Within r2SCAN, Ru2Eu2O7 (space group Fd-3m) is found to have a volumetric mass density of 7.53 g/cm³, a decomposition energy ΔEd (compound minus competing phases) of -43 meV/atom, an energy of cohesion of 5.51 eV per atom and a DOS at the Fermi level of 0.99 per eV per atom.
Within r2SCAN, CuP2 (space group P2_1/c) (NSP calculation) is found to have a volumetric mass density of 4.35 g/cm³ and an energy of cohesion of 3.72 eV per atom. In experiments on CuP2 (P21/c), the density is 4.2 g/cm³.
SrCuSeF (space group P4/nmm) was studied in r2SCAN, where its volumetric mass density equals 5.71 g/cm³, its decomposition energy ΔEd (compound minus competing phases) equals -14 meV/atom and its energy of cohesion equals 4.53 eV per atom.
double perovskite NbInBa2O6 was studied in r2SCAN+rVV10, where its volumetric mass density equals 6.77 g/cm³, its decomposition energy ΔEd (compound minus competing phases) equals -68 meV/atom and its energy of cohesion equals 6.08 eV per atom.
Ga7AuCu8O16 (space group P1) was studied in r2SCAN, where its volumetric mass density equals 6.03 g/cm³, its decomposition energy ΔEd (compound minus competing phases) equals 185 meV/atom and its energy of cohesion equals 4.35 eV per atom.
Within r2SCAN, Ga2SiTe (space group I-42d) is found to have a volumetric mass density of 4.75 g/cm³, a decomposition energy ΔEd (compound minus competing phases) of 24 meV/atom and an energy of cohesion of 3.35 eV per atom.
PtNb15C8 (space group Cm) was studied in r2SCAN, where its volumetric mass density equals 8.34 g/cm³, its decomposition energy ΔEd (compound minus competing phases) equals 106 meV/atom, its energy of cohesion equals 7.31 eV per atom and its DOS at the Fermi level equals 0.35 per eV per atom.
NiZrSi2 (space group Cmcm) was studied in r2SCAN, where its volumetric mass density equals 5.89 g/cm³, its decomposition energy ΔEd (compound minus competing phases) equals 9 meV/atom, its energy of cohesion equals 5.68 eV per atom and its DOS at the Fermi level equals 0.20 per eV per atom.